Computed values

We ran harmonic transition-state theory on optB88-vdW//rev-vdW-DF2 on the reaction Ni(tmeda)(CH3)Cl* + H* → Ni(tmeda)Cl* + CH4* on Al/Ni-terminated NiAl(110) (tmeda: tetramethylethylenediamine) (remark: the same calculation in rev-vdW-DF2 missed its lab check on barriers) and found that its log10 k_b (s⁻¹ per site, unit coverages) at 300 °C is 0.3.

When Ga-doped wurtzite Al0.75Sc0.25N with Ga on 8.33% of cation sites ((0001) film at +2% biaxial strain, one quasi-random Al32Sc12Ga4N48 cell) is calculated with DFT (LDA) (remark: the same calculation in HSE06 missed its lab check), the theoretical bandgap (counting any defect levels) is 2.98 eV.